DFT results

Formula	Case	Theory	Remark	Result
a-In–Ga–Zn–O with cation ratio In:Ga:Zn = 2:2:1	O atom (bonded to 1 Ga and 2 Zn at 1.84 to 1.95 Å), defect-free, quenched sample 5	r²SCAN with semicore states	such values missed their lab check; a learned potential made the glass; the sign means little, as η is near 1	C_Q(¹⁷O) -3.50 MHz
Ge-Ge bond cleavage in GeH(GeH3)F-GeH3 (a cluster model of germanium) by HF2⁻ in aqueous solution	3 further explicit waters, etchant at 1 mol/L, associative path	r²SCAN-D4/SMD//B3LYP-D4	this method missed its lab check; no saddle was found, so a constrained structure stands in for it	G(TS1) − G(separated reactants) for Ge–F formation at 25 °C 39.3 kJ/mol; ΔG(separated reactants → TS2) for Ge–Ge bond cleavage at 25 °C 132.2 kJ/mol